Calculated properties

| formula | space group | method | remark | formation energy [eV/atom] |
|---|---|---|---|---|
| Y₂Rh₄AlGe₃ | P4̄m2 | r2SCAN | - | -0.96 |
| Ba₆Mg₆AsP₅H₆ | P31m | PET-MAD-S 1.6 (machine-learned potential) | - | -0.96 |
| ZrScPd₁₆ | C2/m | r2SCAN | - | -0.44 |
| Ca₂BiF | P2₁/c | r2SCAN+SOC | doubtful: it includes the strain energy of another functional's geometry | -2.23 |
| TaMnNi₅Rh | Pmmm | MACE-MPA-0 (machine-learned potential) | - | -0.27 |
| Cd3Zn4SSe6 | Cm | PET-OMat-S (machine-learned potential) | - | -0.67 |
| Hf4Zr4Mo3WIr4 | P-43m | r2SCAN | - | -0.55 |
| Pt₂NiCu₅ | R3m | PBEsol | - | -0.03 |